| crystal | space group | measured | theory | result |
|---|---|---|---|---|
| Al4 Eu1 | I4/mmm | - | DFT-r2SCAN | nearest neighbours (Al–Al) 2.55 Å; nearest neighbours (Eu–Al) 3.32 Å |
| C1 S2 | Cmce | density = 1.554 g/cm³ | r²SCAN+rVV10 | energy above hull 309 meV/atom; cohesive energy 4.31 eV/atom; density 1.67 g/cm³ |
| Ag1 K2 O12 Pu3 | C2/m | - | r²SCAN shifted to the HSE06 gap | refractive index at 589 nm (at 25° from a) 2.37; refractive index at 589 nm (along b) 2.65; refractive index at 589 nm (at 54° from c) 2.79 |
| Cu4 Hf1 Si4 Zr2 | Immm | - | DFT-r2SCAN | states at the Fermi level 0.43 per eV per atom |
| Au6 Cu2 Ge1 | C2/m | - | DFT-r2SCAN | reflectance (450 nm) 57 %; reflectance (550 nm) 64 %; reflectance (633 nm) 71 %; reflectance (650 nm) 72 % |
| Ni1 Sn2 Y2 | C2/m | - | DFT-r2SCAN | elastic constant (C11) 152 GPa; elastic constant (C12) 50.8 GPa; elastic constant (C13) 42.2 GPa; elastic constant (C22) 138 GPa; elastic constant (C23) 74.5 GPa; elastic constant (C33) 133 GPa |
| Cr1 Ir2 Ni1 | Pmmm | - | DFT-r2SCAN | mean Bader basin volume (Cr) 9.0 Å³; mean Bader basin volume (Ni) 9.9 Å³; mean Bader basin volume (Ir) 16.4 Å³ |
| Fe3 Zn22 | C2/m | - | DFT-r2SCAN | nearest neighbours (Fe–Zn) 2.49 Å; nearest neighbours (Zn–Zn) 2.52 Å |